First-principles data

Crystal  System  Functional  Remark  Result
aqueous-phase conversion of [WO2(C4H4O6)(OH)]⁻ to [WO2(C4H3O6)(OH)(H2O)]²⁻ that consumes H2O and liberates H⁺  ligand, in any protonation state: L-tartrate  LC-ωPBE-D3(BJ)/SMD//B3LYP-D4 with no outer waters and a literature proton hydration energy  the same calculation in ωB97M-V/SMD missed its lab check; the method's mean absolute error on like measurements is 4.1 log units  pKa at 25 °C 4.6
the aqueous equilibrium [Cr(C3H4N2)(H2O)5]³⁺ ⇌ [Cr(C3H4N2)(OH)(H2O)4]²⁺ + H⁺  ligand, in any protonation state: imidazole  ωB97M-V/SMD//B3LYP-D4 with no outer waters and a literature proton hydration energy  this method missed its lab check; the method's mean absolute error on like measurements is 4.1 log units  pKa at 25 °C -4.4; standard Gibbs energy of reaction at 25 °C -25.1 kJ/mol
deprotonation of [Pb(NH3)2(H2O)2]²⁺ in water to give [Pb(NH3)2(OH)(H2O)]⁺ and H⁺  -  DLPNO-CCSD(T)/CBS//B3LYP-D4 plus ωB97M-V/SMD solvation with no outer waters and a literature proton hydration energy  the same calculation in ωB97M-V/SMD missed its lab check; the method's mean absolute error on like measurements is 4.4 log units  pKa at 25 °C 7.9
aqueous-phase conversion of [Pd(OH)(H2O)3]⁺ to [Pd(OH)2(H2O)2] with release of H⁺  -  PBE0-D3(BJ)/SMD//B3LYP-D4 with no outer waters and a literature proton hydration energy  the same calculation in ωB97M-V/SMD missed its lab check; the method's mean absolute error on like measurements is 4.1 log units  pKa at 25 °C 4.8